DFT results

Cu$_3$Be$_2$O$_5$ (space group P4$_2$/mmc, tetragonal) by HSE06 -> calculated energy band gap 2.90 eV
V$_7$MnGa$_4$N$_4$ (space group P6$_3$mc, hexagonal) by r2SCAN -> volume per atom 11.7 Å³/atom
NbMnC (space group P4/nmm, tetragonal) by PBEsol -> maximum on-site magnetic moment 1.50 μB, μ_0M_s 0.00 T, absolute spin polarisation at the Fermi level 0.00 %, ferromagnetic stabilization energy relative to the lowest competing magnetic order -34 meV per magnetic atom
RuIr$_3$O$_8$ (space group Immm, orthorhombic) by r2SCAN -> bulk elastic modulus 289 GPa